DFT results

trigonal LiV2F6 (P321)
functional: r2SCAN+U
density: 3.76 g/cm³
energy above competing phases: -11 meV/atom

orthorhombic MnNbAsO2 (Ama2)
functional: r²SCAN
density: 5.49 g/cm³
cohesive energy: 5.36 eV/atom

tetragonal Be4B (P4/nmm)
functional: GGA-PBE
density: 1.98 g/cm³
energy above competing phases: -17 meV/atom
cohesive energy: 4.25 eV/atom
states at Fermi level: 0.09 per eV per atom
experiment: density 1.94 g/cm³ (tetragonal, theoretical density)

tetragonal Ba4Fe2S4I5 (I4/m)
functional: r2SCAN+rVV10
density: 4.86 g/cm³
energy above competing phases: -50 meV/atom
cohesive energy: 4.34 eV/atom

trigonal NiNb2O6 (P-31m)
functional: r2SCAN+U
density: 5.53 g/cm³

post-perovskite CaIrO3
functional: r2SCAN+rVV10
density: 8.33 g/cm³
energy above competing phases: -10 meV/atom
cohesive energy: 5.62 eV/atom
states at Fermi level: 0.24 per eV per atom

tetragonal KAgCl2F (P4/mmm)
functional: r²SCAN
density: 3.54 g/cm³
energy above competing phases: 16 meV/atom
cohesive energy: 2.95 eV/atom
states at Fermi level: 0.25 per eV per atom

trigonal RbVMo2O8 (P-3m1)
functional: r²SCAN
density: 3.65 g/cm³
cohesive energy: 5.59 eV/atom

tetragonal LuOCl (P4/nmm)
functional: r²SCAN
density: 7.67 g/cm³
energy above competing phases: 70 meV/atom
cohesive energy: 6.14 eV/atom

rhombohedral CdNbO3 (R-3c), spin polarization neglected
functional: r²SCAN
density: 6.93 g/cm³
cohesive energy: 5.34 eV/atom
states at Fermi level: 0.39 per eV per atom

triclinic Li5Fe2Si2O9 (P-1)
functional: r2SCAN+U
density: 3.96 g/cm³
energy above competing phases: 102 meV/atom

cubic Ca3GeN (Pm-3m)
functional: GGA-PBE
density: 3.07 g/cm³
energy above competing phases: -17 meV/atom
cohesive energy: 3.68 eV/atom
states at Fermi level: 0.87 per eV per atom

cubic ThPtPb (F-43m)
functional: r²SCAN
density: 13.04 g/cm³
energy above competing phases: -72 meV/atom
cohesive energy: 5.83 eV/atom

trigonal Ce(HPO3)2 (P-3m1)
functional: r2SCAN+rVV10
density: 3.36 g/cm³
energy above competing phases: 120 meV/atom
cohesive energy: 5.29 eV/atom

monoclinic CdSO3 (P21/c)
functional: r²SCAN
density: 4.60 g/cm³
energy above competing phases: 106 meV/atom
cohesive energy: 3.86 eV/atom

monoclinic MnAsO4 (C2/c)
functional: r2SCAN+U
density: 4.54 g/cm³
energy above competing phases: 4 meV/atom